Task: estimate the r2SCAN result for Ta5Tc3 (space group P4/mmm).
Answer: average Bader volume of Ta 15.3 Å^3 and average Bader volume of Tc 18.4 Å^3

Task: estimate the r2SCAN result for AgAuYZn (space group F-43m).
Answer: average Bader volume of Y 14.8 Å^3, average Bader volume of Ag 20.0 Å^3, average Bader volume of Au 24.9 Å^3 and average Bader volume of Zn 18.1 Å^3

Task: estimate the r2SCAN+U+rVV10 result for Cl13Fe2 (space group P-1).
Answer: average Bader volume of Fe 11.3 Å^3 and average Bader volume of Cl 29.7 Å^3

Q: What does r2SCAN give for BaGeIn2Zn (space group Imm2)?
A: The average Bader volume of Ba is 28.2 Å^3, the average Bader volume of Zn is 21.0 Å^3, the average Bader volume of In is 26.7 Å^3 and the average Bader volume of Ge is 28.0 Å^3.

Task: estimate the r2SCAN result for Mo6Nb3W (space group P2_1/m).
Answer: average Bader volume of Nb 14.7 Å^3, average Bader volume of W 17.1 Å^3 and average Bader volume of Mo 16.9 Å^3

Task: estimate the r2SCAN+U result for AlCrIrO6 (space group P42nm).
Answer: average Bader volume of Al 3.2 Å^3, average Bader volume of Cr 7.1 Å^3, average Bader volume of Ir 10.9 Å^3 and average Bader volume of O 11.1 Å^3

Task: estimate the r2SCAN result for Ag5Ga6Zn (space group C2/m).
Answer: average Bader volume of Ag 18.0 Å^3, average Bader volume of Zn 14.7 Å^3 and average Bader volume of Ga 16.3 Å^3

Task: estimate the r2SCAN+rVV10 result for KPrTe2 (space group R-3m).
Answer: average Bader volume of K 22.4 Å^3, average Bader volume of Pr 22.4 Å^3 and average Bader volume of Te 52.5 Å^3